Relaxed structures from a DFT study of N on Ge's site at the 30° Shockley partial in Ge (Fd-3m)

They can include metastable forms and reference structures, such as a clean host or a free molecule. Learned potentials proposed many of the starting structures, and made any amorphous part.

The defect in the dipole's cell (Ge575N, charge -1), relaxed in r2SCAN:
576
Lattice="21.4749 -19.7064 0.976 20.3655 19.7064 -0.8394 0 0 16.0607" pbc="T T T"
Ge 12.504 6.95 -0.28
Ge 12.508 9.436 -0.329
Ge 28.775 10.232 -0.293
Ge 17.222 6.153 -0.156
Ge 26.499 6.95 -0.185
Ge 26.472 9.4 -0.2
Ge 14.84 10.272 -0.224
Ge 14.853 12.754 -0.216
Ge 17.279 3.693 -0.083
Ge 24.248 3.679 -0.064
Ge 24.19 6.133 -0.127
Ge 19.546 6.962 -0.126
Ge 19.521 9.422 -0.147
Ge 21.844 10.233 -0.144
Ge 21.848 12.692 -0.119
Ge 17.203 13.537 -0.137
Ge 24.166 13.508 -0.148
Ge 17.254 16 -0.069
Ge 24.202 15.966 -0.083
Ge 21.943 2.858 -0.036
Ge 19.6 16.815 -0.039
Ge 19.748 -0.415 0.103
Ge 26.681 -0.433 0.119
Ge 15.201 0.407 0.082
Ge 22.049 0.402 0.088
Ge 19.886 -2.872 0.204
Ge 12.937 -0.43 0.157
Ge 24.553 -3.702 0.254
Ge 12.969 -2.903 0.286
Ge 26.865 -2.879 0.297
Ge 29.322 -6.945 0.444
Ge 10.746 -6.31 0.451
Ge 10.74 -3.902 0.454
Ge 31.637 -3.586 0.478
Ge 8.412 -7.04 0.575
Ge 31.652 -6.078 0.551
Ge 6.14 -2.903 0.695
Ge 34.009 -2.819 0.865
Ge 6.204 -0.415 0.872
Ge 3.949 0.426 0.966
Ge 41.241 -0.416 1.07
Ge 38.936 0.424 1.107
Ge 4.235 2.885 1.194
Ge 34.203 -0.37 1.3
Ge 6.604 3.687 1.28
Ge 6.649 6.156 1.37
Ge 34.535 3.767 1.474
Ge 34.574 6.201 1.518
Ge 8.997 6.944 1.587
Ge 29.979 6.935 1.613
Ge 32.235 2.951 1.652
Ge 29.954 9.392 1.662
Ge 11.343 10.279 1.653
Ge 9.601 -0.657 1.791
Ge 11.436 2.812 1.757
Ge 13.755 3.677 1.84
Ge 13.71 6.145 1.754
Ge 27.672 6.13 1.806
Ge 16.036 6.977 1.831
Ge 16.018 9.447 1.801
Ge 25.315 10.219 1.817
Ge 25.312 12.669 1.84
Ge 25.423 2.857 1.944
Ge 27.726 3.679 1.857
Ge 20.713 6.138 1.893
Ge 23.029 6.951 1.881
Ge 23.001 9.406 1.86
Ge 18.352 10.249 1.853
Ge 18.361 12.713 1.876
Ge 20.692 13.522 1.894
Ge 23.067 16.805 1.946
Ge 18.458 2.867 1.952
Ge 20.773 3.68 1.959
Ge 20.741 15.982 1.962
Ge 16.29 -0.418 2.145
Ge 23.223 -0.419 2.11
Ge 30.023 -0.398 2.081
Ge 11.749 0.383 2.136
Ge 18.591 0.411 2.111
Ge 25.51 0.402 2.091
Ge 18.759 -16.816 2.168
Ge 21.085 -15.989 2.155
Ge 21.135 -13.53 2.235
Ge 21.061 -3.692 2.225
Ge 16.419 -2.877 2.231
Ge 23.371 -2.874 2.238
Ge 16.517 -12.693 2.289
Ge 23.462 -12.71 2.259
Ge 16.52 -10.244 2.322
Ge 23.477 -10.248 2.297
Ge 18.831 -9.422 2.287
Ge 18.807 -6.968 2.281
Ge 25.792 -6.97 2.337
Ge 14.169 -6.174 2.341
Ge 21.119 -6.148 2.276
Ge 14.127 -3.717 2.291
Ge 28.075 -3.682 2.346
Ge 11.894 -9.48 2.437
Ge 25.806 -9.433 2.351
Ge 28.119 -6.146 2.424
Ge 9.581 -3.016 2.428
Ge 30.395 -2.818 2.432
Ge 32.194 0.617 2.364
Ge 30.49 -10.275 2.521
Ge 11.88 -7.037 2.468
Ge 32.832 -6.941 2.586
Ge 7.255 -6.23 2.602
Ge 7.276 -3.789 2.648
Ge 35.179 -6.146 2.778
Ge 7.579 0.371 2.796
Ge 35.222 -3.679 2.85
Ge 37.593 -2.887 2.934
Ge 2.812 -0.426 2.955
Ge 0.521 0.418 3.003
Ge 37.871 -0.427 3.137
Ge 35.613 0.41 3.214
Ge 7.804 2.822 3.268
Ge 35.694 2.891 3.415
Ge 33.423 7.008 3.546
Ge 31.094 3.865 3.636
Ge 10.176 6.084 3.631
Ge 10.174 3.586 3.689
Ge 31.09 6.271 3.665
Ge 12.51 6.947 3.735
Ge 12.51 9.433 3.69
Ge 28.797 10.204 3.707
Ge 26.514 6.953 3.824
Ge 26.481 9.404 3.812
Ge 14.846 10.256 3.804
Ge 14.863 12.729 3.826
Ge 14.95 2.859 3.894
Ge 28.865 2.88 3.879
Ge 17.27 3.689 3.935
Ge 24.262 3.678 3.949
Ge 24.203 6.133 3.887
Ge 17.213 6.154 3.86
Ge 19.54 6.961 3.889
Ge 19.519 9.422 3.865
Ge 21.842 10.236 3.869
Ge 21.852 12.696 3.891
Ge 17.206 13.528 3.892
Ge 24.175 13.51 3.863
Ge 24.219 15.97 3.924
Ge 21.955 2.862 3.98
Ge 17.259 15.989 3.967
Ge 19.599 16.811 3.989
Ge 19.79 -0.41 4.121
Ge 26.638 -0.413 4.138
Ge 15.076 0.404 4.132
Ge 22.087 0.407 4.115
Ge 28.905 0.414 4.086
Ge 22.218 -16.818 4.154
Ge 17.631 -15.976 4.199
Ge 24.56 -15.989 4.185
Ge 17.592 -3.694 4.241
Ge 19.893 -2.867 4.221
Ge 12.768 -0.456 4.235
Ge 17.67 -13.521 4.275
Ge 24.62 -13.527 4.27
Ge 19.985 -12.701 4.253
Ge 26.959 -12.714 4.343
Ge 19.992 -10.243 4.291
Ge 15.364 -9.425 4.34
Ge 22.311 -9.425 4.301
Ge 15.343 -6.975 4.338
Ge 22.29 -6.966 4.293
Ge 24.611 -6.152 4.328
Ge 17.647 -6.149 4.29
Ge 24.558 -3.693 4.269
Ge 12.97 -2.906 4.308
Ge 26.873 -2.863 4.317
Ge 13.065 -10.269 4.419
Ge 26.984 -10.243 4.373
Ge 29.323 -9.427 4.5
Ge 29.33 -6.944 4.457
Ge 10.699 -6.184 4.473
Ge 10.682 -3.719 4.485
Ge 31.673 -3.592 4.5
Ge 8.411 -7.048 4.584
Ge 31.668 -6.085 4.557
Ge 6.182 -2.935 4.701
Ge 6.396 -0.465 4.813
Ge 34.069 -2.846 4.865
Ge 4.092 0.405 4.921
Ge 32.303 0.624 4.924
Ge 41.224 -0.423 5.146
Ge 34.453 -0.412 5.215
Ge 38.94 0.422 5.206
Ge 4.26 2.874 5.194
Ge 6.62 3.679 5.272
Ge 34.589 3.78 5.446
Ge 6.659 6.151 5.374
Ge 32.296 2.986 5.543
Ge 34.593 6.215 5.524
Ge 9.002 6.944 5.596
Ge 29.957 7.006 5.719
Ge 29.945 9.441 5.723
Ge 11.342 10.284 5.669
Ge 11.404 2.794 5.788
Ge 13.698 6.132 5.777
Ge 27.665 6.147 5.836
Ge 16.018 9.434 5.828
Ge 25.316 10.215 5.832
Ge 13.736 3.658 5.862
Ge 27.714 3.693 5.889
Ge 20.716 6.142 5.905
Ge 16.029 6.965 5.854
Ge 23.033 6.952 5.892
Ge 23.001 9.406 5.873
Ge 18.353 10.238 5.871
Ge 18.371 12.7 5.894
Ge 25.306 12.665 5.86
Ge 20.701 13.518 5.91
Ge 30.282 -0.351 6.012
Ge 18.464 2.871 5.964
Ge 25.421 2.862 5.974
Ge 20.778 3.685 5.972
Ge 20.754 15.977 5.976
Ge 23.083 16.805 5.955
Ge 16.324 -0.417 6.115
Ge 18.614 0.415 6.101
Ge 18.755 -16.811 6.189
Ge 21.081 -15.981 6.177
Ge 21.068 -3.685 6.243
Ge 16.424 -2.874 6.239
Ge 23.248 -0.412 6.156
Ge 25.55 0.409 6.157
Ge 21.136 -13.522 6.254
Ge 16.533 -12.68 6.298
Ge 23.462 -12.699 6.277
Ge 16.527 -10.232 6.336
Ge 23.483 -10.237 6.313
Ge 18.838 -9.414 6.304
Ge 18.812 -6.96 6.301
Ge 21.124 -6.142 6.295
Ge 14.134 -3.714 6.313
Ge 23.38 -2.868 6.258
Ge 11.573 0.356 6.258
Ge 11.896 -9.467 6.431
Ge 25.813 -9.42 6.368
Ge 11.885 -7.031 6.435
Ge 25.806 -6.953 6.351
Ge 14.177 -6.168 6.35
Ge 28.138 -6.125 6.434
Ge 28.104 -3.654 6.36
Ge 30.438 -2.793 6.435
Ge 30.492 -10.274 6.536
Ge 32.83 -6.934 6.61
Ge 7.252 -6.245 6.622
Ge 9.547 -3.006 6.576
Ge 7.255 -3.803 6.695
Ge 35.175 -6.142 6.807
Ge 35.217 -3.671 6.893
Ge 2.903 -0.427 6.918
Ge 7.387 0.409 6.919
Ge 37.581 -2.877 6.96
Ge 0.622 0.419 6.98
Ge 37.754 -0.406 7.203
Ge 9.525 -0.652 7.251
Ge 35.461 0.468 7.305
Ge 7.765 2.844 7.302
Ge 35.666 2.932 7.442
Ge 31.161 3.701 7.626
Ge 33.439 7.015 7.558
Ge 10.153 3.593 7.711
Ge 10.166 6.09 7.65
Ge 31.148 6.159 7.676
Ge 12.507 9.438 7.707
Ge 28.777 10.23 7.746
Ge 12.503 6.95 7.752
Ge 26.473 9.402 7.833
Ge 14.844 10.261 7.825
Ge 14.964 2.858 7.906
Ge 28.884 2.887 7.898
Ge 17.278 3.694 7.949
Ge 24.193 6.134 7.906
Ge 17.221 6.154 7.877
Ge 19.546 6.964 7.905
Ge 26.502 6.952 7.851
Ge 19.522 9.423 7.885
Ge 21.845 10.234 7.886
Ge 14.862 12.737 7.85
Ge 21.849 12.693 7.912
Ge 17.211 13.525 7.902
Ge 24.167 13.508 7.883
Ge 24.202 15.966 7.947
Ge 21.949 2.861 7.997
Ge 24.253 3.68 7.972
Ge 17.269 15.985 7.976
Ge 19.614 16.811 8
Ge 19.762 -0.409 8.143
Ge 26.834 -0.397 8.144
Ge 15.194 0.408 8.115
Ge 22.07 0.407 8.14
Ge 29.171 0.452 8.099
Ge 22.248 -16.815 8.156
Ge 17.625 -15.974 8.219
Ge 24.583 -15.987 8.186
Ge 19.892 -2.865 8.238
Ge 12.931 -0.431 8.188
Ge 17.67 -13.516 8.292
Ge 24.631 -13.524 8.277
Ge 19.987 -12.696 8.271
Ge 19.999 -10.237 8.307
Ge 22.319 -9.416 8.317
Ge 22.303 -6.956 8.308
Ge 17.641 -6.144 8.307
Ge 24.627 -6.138 8.343
Ge 17.588 -3.688 8.257
Ge 24.579 -3.676 8.283
Ge 12.967 -2.903 8.317
Ge 26.905 -2.854 8.337
Ge 26.97 -12.717 8.352
Ge 13.053 -10.246 8.434
Ge 26.99 -10.243 8.387
Ge 15.363 -9.424 8.356
Ge 15.335 -6.974 8.355
Ge 29.326 -9.42 8.514
Ge 29.329 -6.933 8.476
Ge 10.745 -6.308 8.483
Ge 10.738 -3.901 8.485
Ge 31.662 -3.564 8.533
Ge 8.412 -7.042 8.61
Ge 31.662 -6.065 8.578
Ge 6.141 -2.906 8.724
Ge 34.04 -2.797 8.893
Ge 6.2 -0.417 8.902
Ge 3.944 0.425 8.996
Ge 41.311 -0.424 9.114
Ge 39.036 0.423 9.159
Ge 4.235 2.885 9.224
Ge 34.321 -0.347 9.337
Ge 6.604 3.689 9.309
Ge 6.649 6.158 9.401
Ge 34.587 3.794 9.498
Ge 34.603 6.224 9.543
Ge 8.997 6.949 9.617
Ge 32.28 3.03 9.665
Ge 29.976 6.971 9.705
Ge 29.952 9.418 9.724
Ge 11.341 10.293 9.685
Ge 9.595 -0.657 9.82
Ge 11.434 2.812 9.788
Ge 13.709 6.144 9.786
Ge 27.675 6.14 9.849
Ge 16.021 9.439 9.843
Ge 25.315 10.22 9.85
Ge 13.753 3.677 9.871
Ge 27.725 3.687 9.919
Ge 20.712 6.139 9.923
Ge 16.037 6.972 9.867
Ge 23.028 6.953 9.912
Ge 23.001 9.407 9.891
Ge 18.354 10.246 9.888
Ge 18.366 12.709 9.916
Ge 25.312 12.67 9.871
Ge 20.696 13.52 9.93
Ge 18.459 2.867 9.982
Ge 25.431 2.859 9.981
Ge 20.773 3.682 9.99
Ge 20.747 15.979 10.001
Ge 23.072 16.805 9.98
Ge 23.304 -0.407 10.139
Ge 18.586 0.412 10.139
Ge 25.626 0.41 10.141
Ge 18.793 -16.811 10.185
Ge 21.108 -15.981 10.178
Ge 16.286 -0.417 10.174
Ge 11.743 0.383 10.167
Ge 21.147 -13.521 10.265
Ge 16.541 -12.673 10.317
Ge 23.471 -12.701 10.289
Ge 23.486 -10.238 10.327
Ge 18.843 -9.409 10.318
Ge 18.819 -6.956 10.311
Ge 21.131 -6.136 10.307
Ge 14.127 -3.713 10.322
Ge 21.078 -3.679 10.254
Ge 16.419 -2.874 10.262
Ge 23.393 -2.863 10.271
Ge 30.21 -0.34 10.265
Ge 16.533 -10.226 10.351
Ge 25.814 -9.42 10.382
Ge 25.806 -6.954 10.369
Ge 14.171 -6.168 10.373
Ge 28.101 -3.655 10.388
Ge 11.896 -9.468 10.475
Ge 11.88 -7.028 10.503
Ge 28.133 -6.125 10.457
Ge 9.579 -3.015 10.459
Ge 30.424 -2.795 10.489
Ge 32.395 0.743 10.503
Ge 30.491 -10.268 10.553
Ge 32.827 -6.92 10.629
Ge 7.256 -6.23 10.636
Ge 7.276 -3.789 10.68
Ge 35.17 -6.11 10.824
Ge 7.574 0.372 10.827
Ge 35.188 -3.626 10.92
Ge 37.591 -2.894 10.968
Ge 2.827 -0.427 10.999
Ge 0.542 0.417 11.055
Ge 37.959 -0.452 11.167
Ge 35.739 0.422 11.224
Ge 7.801 2.822 11.299
Ge 35.766 2.896 11.418
Ge 33.441 7.006 11.574
Ge 10.172 3.587 11.72
Ge 31.103 3.826 11.656
Ge 10.175 6.086 11.661
Ge 31.122 6.242 11.729
Ge 12.508 9.437 11.72
Ge 12.508 6.95 11.764
Ge 26.479 9.406 11.846
Ge 28.793 10.214 11.758
Ge 14.842 10.264 11.836
Ge 14.949 2.858 11.923
Ge 28.876 2.856 11.926
Ge 17.214 6.148 11.892
Ge 24.201 6.133 11.916
Ge 19.539 6.96 11.92
Ge 26.51 6.956 11.862
Ge 19.52 9.421 11.898
Ge 21.843 10.235 11.901
Ge 14.855 12.743 11.858
Ge 21.855 12.694 11.925
Ge 17.202 13.531 11.927
Ge 24.176 13.51 11.896
Ge 21.955 2.862 12.007
Ge 17.271 3.686 11.966
Ge 24.261 3.677 11.983
Ge 17.251 15.992 12.005
Ge 24.222 15.97 11.958
Ge 19.595 16.811 12.023
Ge 19.798 -0.411 12.134
Ge 22.098 0.407 12.121
Ge 22.223 -16.816 12.187
Ge 17.679 -15.96 12.21
Ge 24.562 -15.988 12.217
Ge 19.897 -2.867 12.248
Ge 26.781 -0.383 12.205
Ge 15.072 0.404 12.161
Ge 17.689 -13.51 12.302
Ge 24.621 -13.525 12.301
Ge 19.999 -12.69 12.284
Ge 20.001 -10.233 12.321
Ge 22.32 -9.415 12.332
Ge 22.301 -6.956 12.324
Ge 17.65 -6.148 12.319
Ge 17.594 -3.694 12.269
Ge 24.58 -3.678 12.3
Ge 12.969 -2.905 12.339
Ge 12.765 -0.456 12.265
Ge 29.098 0.42 12.307
Ge 26.959 -12.712 12.373
Ge 26.984 -10.241 12.405
Ge 15.367 -9.425 12.37
Ge 15.345 -6.975 12.368
Ge 24.623 -6.138 12.361
Ge 26.899 -2.843 12.364
N 32.826 0.978 12.38
Ge 13.069 -10.27 12.451
Ge 29.32 -9.423 12.531
Ge 29.323 -6.939 12.495
Ge 10.699 -6.182 12.508
Ge 10.682 -3.717 12.517
Ge 8.409 -7.04 12.625
Ge 31.65 -6.068 12.599
Ge 31.613 -3.575 12.584
Ge 6.183 -2.932 12.733
Ge 6.399 -0.464 12.85
Ge 33.948 -2.684 12.868
Ge 34.215 -0.142 13.05
Ge 4.097 0.405 12.963
Ge 41.223 -0.424 13.195
Ge 4.257 2.876 13.229
Ge 38.938 0.424 13.253
Ge 32.437 2.643 13.299
Ge 6.618 3.68 13.305
Ge 34.623 3.73 13.447
Ge 6.658 6.152 13.405
Ge 34.581 6.176 13.549
Ge 9.002 6.946 13.626
Ge 11.341 10.288 13.698
Ge 11.404 2.795 13.818
Ge 13.699 6.132 13.805
Ge 29.965 6.975 13.763
Ge 29.95 9.42 13.76
Ge 13.737 3.659 13.891
Ge 27.721 3.686 13.933
Ge 20.715 6.139 13.934
Ge 27.664 6.137 13.865
Ge 16.029 6.964 13.882
Ge 23.03 6.951 13.922
Ge 16.018 9.433 13.852
Ge 23 9.405 13.904
Ge 18.353 10.239 13.902
Ge 25.313 10.217 13.864
Ge 18.37 12.702 13.925
Ge 25.306 12.666 13.892
Ge 20.7 13.518 13.94
Ge 18.463 2.867 13.993
Ge 25.423 2.859 14.002
Ge 20.776 3.682 14
Ge 20.753 15.978 14.007
Ge 23.082 16.805 13.986
Ge 16.325 -0.42 14.138
Ge 18.615 0.412 14.118
Ge 18.757 -16.809 14.219
Ge 21.082 -15.982 14.21
Ge 23.232 -0.417 14.16
Ge 25.526 0.402 14.155
Ge 21.136 -13.523 14.287
Ge 16.525 -12.704 14.325
Ge 23.461 -12.701 14.309
Ge 23.481 -10.239 14.344
Ge 18.832 -9.425 14.334
Ge 18.807 -6.968 14.33
Ge 21.12 -6.148 14.324
Ge 14.133 -3.717 14.343
Ge 21.065 -3.69 14.27
Ge 16.424 -2.877 14.268
Ge 23.377 -2.873 14.283
Ge 30.624 -0.163 14.287
Ge 11.576 0.357 14.29
Ge 16.521 -10.25 14.365
Ge 25.81 -9.421 14.399
Ge 25.807 -6.955 14.384
Ge 14.176 -6.173 14.381
Ge 28.124 -3.642 14.401
Ge 11.895 -9.475 14.463
Ge 11.885 -7.037 14.466
Ge 28.133 -6.116 14.472
Ge 30.412 -2.668 14.509
Ge 30.491 -10.272 14.566
Ge 32.819 -6.93 14.637
Ge 9.548 -3.004 14.608
Ge 7.248 -6.236 14.656
Ge 7.254 -3.797 14.728
Ge 35.148 -6.084 14.808
Ge 35.163 -3.587 14.873
Ge 37.544 -2.859 14.979
Ge 2.897 -0.427 14.958
Ge 0.612 0.418 15.025
Ge 7.393 0.41 14.952
Ge 37.615 -0.383 15.185
Ge 9.53 -0.651 15.285
Ge 35.268 0.512 15.275
Ge 7.766 2.846 15.333
Ge 35.649 2.941 15.49
Ge 31.212 3.457 15.541
Ge 33.414 6.965 15.579
Ge 10.155 3.594 15.741
Ge 31.16 5.994 15.657
Ge 10.166 6.091 15.68
Ge 28.872 2.8 15.92
Ge 14.965 2.857 15.935
Ge 28.967 0.34 16.035
Ge 22.237 -16.816 16.195
Ge 24.575 -15.989 16.221
Ge 17.615 -15.981 16.253
Ge 17.658 -13.526 16.324
Ge 24.627 -13.527 16.309
Ge 19.976 -12.705 16.302
Ge 19.989 -10.248 16.338
Ge 22.308 -9.429 16.348
Ge 22.289 -6.972 16.339
Ge 17.633 -6.155 16.336
Ge 17.583 -3.697 16.286
Ge 26.966 -12.721 16.383
Ge 26.986 -10.249 16.416
Ge 15.351 -9.448 16.384
Ge 15.328 -6.992 16.384
Ge 24.608 -6.158 16.373
Ge 13.042 -10.283 16.46
Ge 29.321 -9.428 16.545
